Computed values

crystal & case & theory & remark & result \\
\hline
the aqueous cleavage of the Ge-Ge bond of Ge(GeH3)(OH)2-GeH3 (a cluster model of germanium) by OH⁻ & 1 further explicit water, etchant at 1 mol/L, associative path & PBE0-D3(BJ)/SMD//B3LYP-D4 & this method missed its lab check; the change with temperature is unreliable; with so few waters the barrier may be far off; ωB97M-V's barriers for Ge and SiGe are far above those from measured etch rates & log10 of the Eyring rate per bond in s⁻¹ (80 °C, 1 mol/L of etchant) 3.7 \\
aqueous oxidation of the Ge-Ge bond of Ge(OGeH3)2(GeH3)-GeH3 (a cluster model of germanium under its native oxide) by peracetic acid & stepwise oxidation mechanism, 3 additional explicit waters, etchant concentration 1 mol/L & r²SCAN-D4/SMD//B3LYP-D4 & this method missed its lab check; the change with temperature is unreliable; ωB97M-V's barriers for Ge and SiGe are far above those from measured etch rates & log10 of the Eyring rate per bond in s⁻¹ (80 °C, 1 mol/L of etchant) 2.4 \\
neutral Si–N hydrolysis of SiF$_{3}$-NHSiH$_{3}$ (Si3N4 cluster model) in water & 1 extra explicit H2O, pure water, associative mechanism & LC-ωPBE-D3(BJ)/SMD//B3LYP-D4 & this method missed its lab check; the change with temperature is unreliable; ωB97M-V's Si-N barriers are far below those from measured etch rates & log10 of the Eyring rate per bond in s⁻¹ (80 °C, in pure water) 3.2; log10 of the Eyring rate per bond in s⁻¹ (160 °C, in pure water) 3.4 \\
the aqueous cleavage of the Ga-O bond of GaCl2(H2O)-OGa(OH)2(H2O) (a cluster model of Ga2O3) by OH⁻ & 3 further explicit waters, etchant at 1 mol/L, hydrolysis & r²SCAN-D4/SMD//B3LYP-D4 & this method missed its lab check; the change with temperature is unreliable; the metal has fewer neighbors than in many solids, so may react far more easily than its film; the metal may hold too few waters; ωB97M-V's barriers on metals are below measured ones; forms with a further bridge, which can be much lower, were left out & log10 of the Eyring rate per bond in s⁻¹ (80 °C, 1 mol/L of etchant) 8.7 \\